DFT results

Calculations on a surface Mo atom (bonded to 10 Mo, and to Cl of the adsorbate; level with the adsorbate-free surface's top heavy atom; one of 2 alike) beside intact adsorbed AlMeCl2 on bare Mo(110) (coverage 0.89 per nm²) with r2SCAN on r2SCAN+rVV10 geometries (remark: at best metastable, as a reacted form is lower) yield a ground-state q$_{Bader}$(Mo) of 0.15 e, a Bader charge on Mo in the core-hole state, including the charge of the hole of -0.28 e and a spread of initial-state Mo 3d5/2 binding-energy shifts over like sites (maximum minus minimum) of 0.07 eV.